With r²SCAN+SOC, we obtain for negative charge carriers (e⁻) in ZrAl3-type InPd3 in #139 (remark: The undoped crystal's own electrons and holes change the coefficient by 10 μV/K or more up to 10²¹ per cm³ at 300 K, up to 10²¹ at 600 K and up to 10²¹ at 900 K, and the second set's often at heavier doping and lower temperature too. Those values, of which some even have their sign reversed, hang on the overlap, and on giving electrons and holes the same relaxation time) a peak τ-scaled power factor σS²/τ at 300 K of 0.0071 ×10¹⁰ W/(m K² s), a peak τ-scaled power factor σS²/τ at 600 K of 0.93 ×10¹⁰ W/(m K² s) and a peak τ-scaled power factor σS²/τ at 900 K of 10 ×10¹⁰ W/(m K² s).
With HSE06+SOC, we obtain for holes in the valence band of double perovskite ReBa2LiO6 a peak τ-scaled power factor σS²/τ at 300 K of 37 ×10¹⁰ W/(m K² s), a peak τ-scaled power factor σS²/τ at 600 K of 59 ×10¹⁰ W/(m K² s) and a peak τ-scaled power factor σS²/τ at 900 K of 66 ×10¹⁰ W/(m K² s).
With r²SCAN+SOC, we obtain for holes in the valence band of BiAgY4S8 in #160 a peak τ-scaled power factor σS²/τ at 300 K of 9.9 ×10¹⁰ W/(m K² s), a peak τ-scaled power factor σS²/τ at 600 K of 19 ×10¹⁰ W/(m K² s) and a peak τ-scaled power factor σS²/τ at 900 K of 23 ×10¹⁰ W/(m K² s).
With r²SCAN+SOC, we obtain for negative charge carriers (e⁻) in BiLaO3 in #148 a peak thermoelectric power factor per relaxation time at 300 K for a thermopower magnitude of 100 μV/K or more of 5.2 ×10¹⁰ W/(m K² s).
With r²SCAN+SOC, we obtain for holes in the valence band of SnLaF7 in #14 (remark: The holes are so heavy that they may hop rather than move in bands, which the calculation assumes) a peak τ-scaled power factor σS²/τ at 300 K of 3.0 ×10¹⁰ W/(m K² s), a peak τ-scaled power factor σS²/τ at 600 K of 2.8 ×10¹⁰ W/(m K² s) and a peak τ-scaled power factor σS²/τ at 900 K of 3.2 ×10¹⁰ W/(m K² s).
With HSE06+SOC, we obtain for holes in the valence band of TaAg3Se2S2 in #35 a peak thermoelectric power factor per relaxation time at 300 K for a thermopower magnitude of 100 μV/K or more of 14 ×10¹⁰ W/(m K² s).
With r²SCAN+SOC, we obtain for holes in the valence band of Ba2Sb2O2Se3 in #12 (remark: The undoped crystal's own electrons and holes change the coefficient by 10 μV/K or more up to 10¹⁸ per cm³ at 900 K, and the second set's often at heavier doping and lower temperature too. Those values hang on the gap, and on giving electrons and holes the same relaxation time. r2SCAN usually makes a gap too narrow. HSE06 gives these bands a gap of 1.39 eV) a peak τ-scaled power factor σS²/τ at 300 K of 10 ×10¹⁰ W/(m K² s), a peak τ-scaled power factor σS²/τ at 600 K of 30 ×10¹⁰ W/(m K² s) and a peak τ-scaled power factor σS²/τ at 900 K of 48 ×10¹⁰ W/(m K² s).
With HSE06+SOC, we obtain for electrons in SrO2 in C2/c a peak τ-scaled power factor σS²/τ at 300 K of 34 ×10¹⁰ W/(m K² s), a peak τ-scaled power factor σS²/τ at 600 K of 77 ×10¹⁰ W/(m K² s) and a peak τ-scaled power factor σS²/τ at 900 K of 110 ×10¹⁰ W/(m K² s).
Calculations on holes in the valence band of SrAs in #189 with HSE06+SOC yield a peak τ-scaled power factor σS²/τ at 300 K of 3.8 ×10¹⁰ W/(m K² s), a peak τ-scaled power factor σS²/τ at 600 K of 13 ×10¹⁰ W/(m K² s) and a peak τ-scaled power factor σS²/τ at 900 K of 22 ×10¹⁰ W/(m K² s).
With r²SCAN+SOC, we obtain for holes in the valence band of BiSiTe3 in #148 (remark: The undoped crystal's own electrons and holes change the coefficient by 10 μV/K or more up to 10¹⁹ per cm³ at 600 K and up to 10¹⁹ at 900 K, and the second set's often at heavier doping and lower temperature too. Those values, of which some even have their sign reversed, hang on the gap, and on giving electrons and holes the same relaxation time. r2SCAN usually makes a gap too narrow. HSE06 gives these bands a gap of 0.39 eV) a peak thermoelectric power factor per relaxation time at 300 K for a thermopower magnitude of 100 μV/K or more of 5.0 ×10¹⁰ W/(m K² s).
Calculations on negative charge carriers (e⁻) in PtZnF6 in #148 with r²SCAN+SOC yield a peak τ-scaled power factor σS²/τ at 300 K of 20 ×10¹⁰ W/(m K² s), a peak τ-scaled power factor σS²/τ at 600 K of 35 ×10¹⁰ W/(m K² s) and a peak τ-scaled power factor σS²/τ at 900 K of 39 ×10¹⁰ W/(m K² s).
With HSE06+SOC, we obtain for holes in CuI in P-3m1 a peak thermoelectric power factor per relaxation time at 600 K for a thermopower magnitude of 100 μV/K or more of 11 ×10¹⁰ W/(m K² s).
Calculations on electrons in Ag2SiSe3 in Cc with HSE06+SOC yield a peak thermoelectric power factor per relaxation time at 900 K for a thermopower magnitude of 100 μV/K or more of 9.4 ×10¹⁰ W/(m K² s).
Calculations on electrons in Zn4InAs3 in R-3m with HSE06+SOC yield a peak τ-scaled power factor σS²/τ at 300 K of 1.8 ×10¹⁰ W/(m K² s), a peak τ-scaled power factor σS²/τ at 600 K of 7.0 ×10¹⁰ W/(m K² s) and a peak τ-scaled power factor σS²/τ at 900 K of 15 ×10¹⁰ W/(m K² s).
With r²SCAN+SOC, we obtain for holes in the valence band of Ag2La2O2TeSe in #99 a peak thermoelectric power factor per relaxation time at 300 K for a thermopower magnitude of 100 μV/K or more of 4.0 ×10¹⁰ W/(m K² s) and a peak thermoelectric power factor per relaxation time at 600 K for a thermopower magnitude of 100 μV/K or more of 19 ×10¹⁰ W/(m K² s).
With r²SCAN+SOC, we obtain for electrons in LiCaMgSiN3 in C2/m a peak τ-scaled power factor σS²/τ at 300 K of 9.5 ×10¹⁰ W/(m K² s), a peak τ-scaled power factor σS²/τ at 600 K of 26 ×10¹⁰ W/(m K² s) and a peak τ-scaled power factor σS²/τ at 900 K of 39 ×10¹⁰ W/(m K² s).
With HSE06+SOC, we obtain for holes in the valence band of Zr3Sc4O12 in #1 (remark: The holes are so heavy that they may hop rather than move in bands, which the calculation assumes) a peak τ-scaled power factor σS²/τ at 300 K of 8.7 ×10¹⁰ W/(m K² s), a peak τ-scaled power factor σS²/τ at 600 K of 11 ×10¹⁰ W/(m K² s) and a peak τ-scaled power factor σS²/τ at 900 K of 11 ×10¹⁰ W/(m K² s).
Calculations on holes in the valence band of Ca3Sr3As4P2 in #189 with HSE06+SOC yield a peak thermoelectric power factor per relaxation time at 300 K for a thermopower magnitude of 100 μV/K or more of 3.2 ×10¹⁰ W/(m K² s).
Calculations on electrons in Cu2ZnSiSe3S in Cm with r²SCAN+SOC yield a peak thermoelectric power factor per relaxation time at 300 K for a thermopower magnitude of 100 μV/K or more of 1.6 ×10¹⁰ W/(m K² s) and a peak thermoelectric power factor per relaxation time at 600 K for a thermopower magnitude of 100 μV/K or more of 5.4 ×10¹⁰ W/(m K² s).
Calculations on negative charge carriers (e⁻) in Ta2Bi2CaO9 in #36 with HSE06+SOC yield a peak τ-scaled power factor σS²/τ at 300 K of 4.5 ×10¹⁰ W/(m K² s), a peak τ-scaled power factor σS²/τ at 600 K of 14 ×10¹⁰ W/(m K² s) and a peak τ-scaled power factor σS²/τ at 900 K of 26 ×10¹⁰ W/(m K² s).
With HSE06+SOC, we obtain for holes in the valence band of NbAlO4 in #12 (remark: The holes are so heavy that they may hop rather than move in bands, which the calculation assumes) a peak τ-scaled power factor σS²/τ at 300 K of 5.4 ×10¹⁰ W/(m K² s), a peak τ-scaled power factor σS²/τ at 600 K of 5.5 ×10¹⁰ W/(m K² s) and a peak τ-scaled power factor σS²/τ at 900 K of 5.0 ×10¹⁰ W/(m K² s).
With r²SCAN+SOC, we obtain for holes in the valence band of MoO3-II in #11 a peak τ-scaled power factor σS²/τ at 300 K of 18 ×10¹⁰ W/(m K² s), a peak τ-scaled power factor σS²/τ at 600 K of 35 ×10¹⁰ W/(m K² s) and a peak τ-scaled power factor σS²/τ at 900 K of 53 ×10¹⁰ W/(m K² s).
Calculations on holes in the valence band of PbHgNa2 in #216 with HSE06+SOC yield a peak τ-scaled power factor σS²/τ at 300 K of 1.1 ×10¹⁰ W/(m K² s), a peak τ-scaled power factor σS²/τ at 600 K of 3.8 ×10¹⁰ W/(m K² s) and a peak τ-scaled power factor σS²/τ at 900 K of 5.6 ×10¹⁰ W/(m K² s).
With HSE06+SOC, we obtain for holes in the valence band of ordered Sr0.5Ca1.5Sn in #26 a peak τ-scaled power factor σS²/τ at 300 K of 4.5 ×10¹⁰ W/(m K² s), a peak τ-scaled power factor σS²/τ at 600 K of 9.8 ×10¹⁰ W/(m K² s) and a peak τ-scaled power factor σS²/τ at 900 K of 14 ×10¹⁰ W/(m K² s).